{"formula": "GdNi5", "sg": "P6/mmm", "xc": "r2SCAN meta-GGA", "mean density of states in a window of roughly ±0.4 eV centred on EF [states/eV per atom]": 0.863, "spin polarization P close to the Fermi level [%]": -43.28, "highest spin moment of any atom [μB]": 6.744}
{"formula": "PdPtGeSi", "sg": "Pmn21, no. 31", "xc": "r2SCAN meta-GGA", "mean density of states in a window of roughly ±0.4 eV centred on EF [states/eV per atom]": 0.239}
{"formula": "TaNb2C3", "sg": "P-3m1, no. 164", "case": "substitutional Sb impurity at the Nb site, substituted fraction x = 1/8", "xc": "DFT (PBEsol)", "mean density of states in a window of roughly ±0.4 eV centred on EF [states/eV per atom]": 0.308}
{"formula": "A15 Nb3Ga", "case": "neutral vacancy on the Nb sublattice, cell size N_atoms = 32", "xc": "DFT (PBEsol)", "mean density of states in a window of roughly ±0.4 eV centred on EF [states/eV per atom]": 1.117}
{"formula": "TiTaGe2Si2", "sg": "C2, no. 5", "case": "substitutional In impurity at the Si site (10-fold site), with 12.5% indium", "xc": "optB88-vdW", "mean density of states in a window of roughly ±0.4 eV centred on EF [states/eV per atom]": 0.318}
{"formula": "δ-MoN", "sg": "P63mc", "case": "neutral Mo vacancy (site 2 of 2), 32-atom cell", "xc": "revPBE", "mean density of states in a window of roughly ±0.4 eV centred on EF [states/eV per atom]": 0.448}
{"formula": "Si4Ge3C", "sg": "P-43m, no. 215", "xc": "rSCAN", "mean density of states in a window of roughly ±0.4 eV centred on EF [states/eV per atom]": 0.055, "mixing enthalpy with respect to F-43m SiGe and F-43m SiC [meV/atom]": 287.8}
{"formula": "Ca6Cu3Al19Sn2", "sg": "P2, no. 3", "case": "far configuration", "xc": "AM05", "mean density of states in a window of roughly ±0.4 eV centred on EF [states/eV per atom]": 0.290}
{"formula": "TaNbC2", "sg": "R-3m, no. 166", "case": "substitutional P impurity at the C site, substituted fraction x = 1/14", "xc": "r2SCAN meta-GGA", "mean density of states in a window of roughly ±0.4 eV centred on EF [states/eV per atom]": 0.330}
{"formula": "Ba3CaRu2O9", "sg": "P-3m1", "case": "neutral Ba vacancy (site 2 of 2), 30-atom cell", "xc": "r2SCAN meta-GGA", "remark": "doubtful", "mean density of states in a window of roughly ±0.4 eV centred on EF [states/eV per atom]": 0.520}
{"formula": "Ta2C", "sg": "I4/mcm, no. 140", "xc": "DFT-LDA", "mean density of states in a window of roughly ±0.4 eV centred on EF [states/eV per atom]": 0.459}
{"formula": "RbKBi4", "sg": "I-4m2, no. 119", "xc": "PBE+D4", "mean density of states in a window of roughly ±0.4 eV centred on EF [states/eV per atom]": 0.513}
{"formula": "Nb3Mo3Al2", "sg": "Pmm2, no. 25", "case": "substitutional Ge impurity at the Al site (site 1 of 2), with 25% germanium", "xc": "SCAN", "remark": "doubtful", "mean density of states in a window of roughly ±0.4 eV centred on EF [states/eV per atom]": 0.672}
{"formula": "MnSnO3", "sg": "R3c", "case": "Ge substituting for Sn, 1 in 8", "xc": "DFT (PBEsol)", "remark": "doubtful", "mean density of states in a window of roughly ±0.4 eV centred on EF [states/eV per atom]": 0.093}
{"formula": "Fe6PtPd", "sg": "P4/mmm, no. 123", "case": "substitutional Cr impurity at the Fe site (site 2 of 2), substituted fraction x = 1/24", "xc": "r2SCAN meta-GGA", "mean density of states in a window of roughly ±0.4 eV centred on EF [states/eV per atom]": 0.860, "spin polarization P close to the Fermi level [%]": -58.35, "net magnetic moment of the simulation cell (spin only) [μB]": 72.12, "highest spin moment of any atom [μB]": 3.035}
{"formula": "ZrHf2Nb2N5", "sg": "Imm2", "xc": "DFT (PBEsol)", "mean density of states in a window of roughly ±0.4 eV centred on EF [states/eV per atom]": 0.386}